Compound  Symmetry  Case  Method  ρλ along the c-axis [10⁻¹⁶ Ω m²]
tetragonal CdZn2Ga  P4/mmm  constrained to the AuZn2Ga lattice  r2SCAN  20.61